Simulation summary

| Crystal | Symmetry | Method | Remark | Result |
|---|---|---|---|---|
| MgZnSn2As4 | I-4, #82 | DFT (PBEsol) | - | VRH shear modulus G 25.93 GPa; Hill Young's modulus E_H 67.35 GPa; stiffness matrix element C11 76.88 GPa; stiffness matrix element C12 44.72 GPa; stiffness matrix element C13 44.46 GPa; stiffness matrix element C33 80.78 GPa |
| Ti2HfNbRu4 | P4/mmm, #123 | MACE-MPA-0 (machine-learned potential) | - | VRH shear modulus G 68.62 GPa; Hill Young's modulus E_H 184.5 GPa; stiffness matrix element C11 288.3 GPa; stiffness matrix element C12 160.2 GPa; stiffness matrix element C13 145.0 GPa; stiffness matrix element C33 299.4 GPa |
| Sr2GaSn | Amm2, #38 | SevenNet-l3i5 (machine-learned potential) | - | VRH shear modulus G 13.86 GPa; Hill Young's modulus E_H 35.96 GPa; VRH Poisson's ratio 0.297; v_L (polycrystal) 3.261 km s⁻¹; isotropic aggregate V_S 1.752 km s⁻¹; Debye temperature from elastic wave velocities 180.8 K |
| AgHgAsO4 | I-4, #82 | MACE-MPA-0 (machine-learned potential) | - | VRH shear modulus G 8.35 GPa; Hill Young's modulus E_H 23.00 GPa; stiffness matrix element C11 46.81 GPa; stiffness matrix element C12 35.56 GPa; stiffness matrix element C13 21.24 GPa; stiffness matrix element C33 39.40 GPa |
| WCo3In2 | P4/mmm, #123 | PET-OMat-S (machine-learned potential) | - | VRH shear modulus G 46.02 GPa; Hill Young's modulus E_H 124.8 GPa; stiffness matrix element C11 183.1 GPa; stiffness matrix element C12 99.69 GPa; stiffness matrix element C13 145.2 GPa; stiffness matrix element C33 189.6 GPa |
| ScNi4Sb | F-43m, #216 | PET-OMat-S (machine-learned potential) | - | VRH shear modulus G 44.02 GPa; Hill Young's modulus E_H 119.5 GPa; stiffness matrix element C11 181.0 GPa; stiffness matrix element C12 118.1 GPa; stiffness matrix element C44 55.12 GPa; VRH Poisson's ratio 0.357 |
| Hf3TaP4 | P3m1, #156 | SevenNet-l3i5 (machine-learned potential) | - | VRH shear modulus G 64.30 GPa; Hill Young's modulus E_H 168.9 GPa; stiffness matrix element C11 205.4 GPa; stiffness matrix element C12 101.4 GPa; stiffness matrix element C13 132.5 GPa; stiffness matrix element C33 229.6 GPa |
| HfSnO4 | P2/c | DFT (PBEsol) | - | VRH shear modulus G 47.55 GPa; Hill Young's modulus E_H 130.6 GPa; VRH Poisson's ratio 0.373; v_L (polycrystal) 5.704 km s⁻¹; isotropic aggregate V_S 2.564 km s⁻¹ |
| Ca5S4Se | C2/m | PET-OMat-S (machine-learned potential) | - | VRH shear modulus G 36.85 GPa; Hill Young's modulus E_H 89.50 GPa; VRH Poisson's ratio 0.214; v_L (polycrystal) 5.994 km s⁻¹; isotropic aggregate V_S 3.615 km s⁻¹; Debye temperature from elastic wave velocities 412.5 K |
| Mg2LaTaO6 | R-3, #148 | SevenNet-l3i5+D3(BJ) (machine-learned potential) | - | VRH shear modulus G 70.38 GPa; Hill Young's modulus E_H 181.9 GPa; stiffness matrix element C11 252.0 GPa; stiffness matrix element C12 106.6 GPa; stiffness matrix element C13 89.75 GPa; stiffness matrix element C33 239.6 GPa |
| Pd3PtAg2S6 | P-3m1, #164 | DFT (PBEsol) | - | VRH shear modulus G 21.32 GPa; Hill Young's modulus E_H 58.30 GPa; stiffness matrix element C11 128.0 GPa; stiffness matrix element C12 59.44 GPa; stiffness matrix element C13 55.20 GPa; stiffness matrix element C33 82.07 GPa |
| Ca4PAsO | I4mm, #107 | DFT (PBEsol) | - | VRH shear modulus G 43.92 GPa; Hill Young's modulus E_H 106.7 GPa; stiffness matrix element C11 140.9 GPa; stiffness matrix element C12 22.88 GPa; stiffness matrix element C13 31.46 GPa |
| BaPt3 | R-3m, #166 | PET-OMat-S (machine-learned potential) | - | VRH shear modulus G 24.45 GPa; Hill Young's modulus E_H 65.93 GPa; stiffness matrix element C11 216.2 GPa; stiffness matrix element C12 88.56 GPa; stiffness matrix element C13 -1.60 GPa; stiffness matrix element C33 115.1 GPa |
| LaZr2N3 | I4/mmm, #139 | MACE-MPA-0 (machine-learned potential) | - | VRH shear modulus G 96.00 GPa; Hill Young's modulus E_H 243.5 GPa; stiffness matrix element C11 307.6 GPa; stiffness matrix element C12 127.1 GPa; stiffness matrix element C13 103.8 GPa; stiffness matrix element C33 293.9 GPa |
| Zr2NbSb | Ama2, #40 | SevenNet-0 (machine-learned potential) | - | VRH shear modulus G 40.81 GPa; Hill Young's modulus E_H 110.2 GPa; VRH Poisson's ratio 0.351; v_L (polycrystal) 4.769 km s⁻¹; isotropic aggregate V_S 2.287 km s⁻¹; Debye temperature from elastic wave velocities 276.9 K |
| Zn2AlNO2 | Cmc2_1, #36 | PET-OMat-S (machine-learned potential) | - | VRH shear modulus G 61.31 GPa; Hill Young's modulus E_H 161.0 GPa; VRH Poisson's ratio 0.313; v_L (polycrystal) 6.843 km s⁻¹; isotropic aggregate V_S 3.570 km s⁻¹; Debye temperature from elastic wave velocities 523.5 K |
| CsBiSTe | R3m, #160 | DFT (LDA) | - | VRH shear modulus G 19.48 GPa; Hill Young's modulus E_H 49.75 GPa; stiffness matrix element C11 62.85 GPa; stiffness matrix element C12 19.16 GPa; stiffness matrix element C13 26.77 GPa |
| Zr2TaRu6Zn3 | Cmmm | PET-OMAD-S (machine-learned potential) | - | VRH shear modulus G 82.72 GPa; Hill Young's modulus E_H 218.1 GPa; VRH Poisson's ratio 0.318; v_L (polycrystal) 5.321 km s⁻¹; isotropic aggregate V_S 2.747 km s⁻¹; Debye temperature from elastic wave velocities 373.6 K |
| PbSi3Ge4 | R3m, #160 | PET-MAD-S 1.6 (machine-learned potential) | - | VRH shear modulus G 36.14 GPa; Hill Young's modulus E_H 91.51 GPa; stiffness matrix element C11 115.7 GPa; stiffness matrix element C12 40.06 GPa; stiffness matrix element C13 35.94 GPa; stiffness matrix element C33 132.0 GPa |
| chalcopyrite BeSiP2 | - | PET-OMAD-S (machine-learned potential) | - | VRH shear modulus G 62.47 GPa; Hill Young's modulus E_H 153.3 GPa; stiffness matrix element C11 151.7 GPa; stiffness matrix element C12 62.21 GPa; stiffness matrix element C13 64.28 GPa; stiffness matrix element C33 156.3 GPa |
| CaRhNiGe2 | I-4m2, #119 | SevenNet-l3i5 (machine-learned potential) | - | VRH shear modulus G 29.65 GPa; Hill Young's modulus E_H 79.76 GPa; stiffness matrix element C11 123.0 GPa; stiffness matrix element C12 60.47 GPa; stiffness matrix element C13 70.43 GPa; stiffness matrix element C33 124.1 GPa |
| Ge2Bi2S2Te3 | R3m, #160 | rVV10 | - | VRH shear modulus G 15.08 GPa; Hill Young's modulus E_H 39.41 GPa; stiffness matrix element C11 62.81 GPa; stiffness matrix element C12 29.88 GPa; stiffness matrix element C13 23.83 GPa |
| TaVFe4Ga2 | I4/mmm, #139 | MACE-MPA-0 (machine-learned potential) | - | VRH shear modulus G 89.17 GPa; Hill Young's modulus E_H 232.2 GPa; stiffness matrix element C11 318.9 GPa; stiffness matrix element C12 132.6 GPa; stiffness matrix element C13 162.0 GPa; stiffness matrix element C33 226.7 GPa |
| AgPbCl3 | Pm, #6 | SevenNet-0 (machine-learned potential) | - | VRH shear modulus G 2.64 GPa; Hill Young's modulus E_H 7.49 GPa; VRH Poisson's ratio 0.417; v_L (polycrystal) 2.127 km s⁻¹; isotropic aggregate V_S 0.801 km s⁻¹; Debye temperature from elastic wave velocities 83.55 K |
| CoPdNi4 | Cmmm | PET-OMat-S (machine-learned potential) | - | VRH shear modulus G 86.65 GPa; Hill Young's modulus E_H 223.8 GPa; VRH Poisson's ratio 0.291; v_L (polycrystal) 5.554 km s⁻¹; isotropic aggregate V_S 3.013 km s⁻¹; Debye temperature from elastic wave velocities 442.1 K |
| Cs2SnCl3Br | I4mm | SevenNet-0 (machine-learned potential) | - | VRH shear modulus G 3.19 GPa; Hill Young's modulus E_H 8.85 GPa; stiffness matrix element C11 27.16 GPa; stiffness matrix element C12 6.21 GPa; stiffness matrix element C13 7.24 GPa; stiffness matrix element C33 20.53 GPa |
| ordered InAs0.8Sb0.2 | I-4m2, #119 | DFT (PBEsol) | - | VRH shear modulus G 24.63 GPa; Hill Young's modulus E_H 63.90 GPa; stiffness matrix element C11 90.72 GPa; stiffness matrix element C12 25.84 GPa; stiffness matrix element C13 41.67 GPa; stiffness matrix element C33 73.05 GPa |
| InGa4P5 | I-4m2 | SevenNet-l3i5 (machine-learned potential) | - | VRH shear modulus G 36.77 GPa; Hill Young's modulus E_H 93.34 GPa; stiffness matrix element C11 121.8 GPa; stiffness matrix element C12 28.74 GPa; stiffness matrix element C13 50.07 GPa; stiffness matrix element C33 105.1 GPa |
| AgCu2InSe4 | I-42m, #121 | PET-MAD-S 1.6 (machine-learned potential) | - | VRH shear modulus G 10.98 GPa; Hill Young's modulus E_H 31.05 GPa; stiffness matrix element C11 68.76 GPa; stiffness matrix element C12 53.12 GPa; stiffness matrix element C13 56.82 GPa; stiffness matrix element C33 67.89 GPa |
| Er4Au3Li | P4/mmm, #123 | PET-OMat-S (machine-learned potential) | not the ground state | VRH shear modulus G 25.86 GPa; Hill Young's modulus E_H 67.89 GPa; stiffness matrix element C11 99.26 GPa; stiffness matrix element C12 51.56 GPa; stiffness matrix element C13 44.85 GPa; stiffness matrix element C33 71.84 GPa |
| Zr4TiVN6 | P3m1, #156 | SevenNet-0 (machine-learned potential) | - | VRH shear modulus G 81.43 GPa; Hill Young's modulus E_H 220.8 GPa; stiffness matrix element C11 356.1 GPa; stiffness matrix element C12 204.0 GPa; stiffness matrix element C13 208.5 GPa; stiffness matrix element C33 339.5 GPa |
| SnLa2TiO6 | P2_1/c, #14 | SevenNet-l3i5 (machine-learned potential) | - | VRH shear modulus G 41.98 GPa; Hill Young's modulus E_H 113.1 GPa; VRH Poisson's ratio 0.347; v_L (polycrystal) 5.384 km s⁻¹; isotropic aggregate V_S 2.607 km s⁻¹; Debye temperature from elastic wave velocities 357.5 K |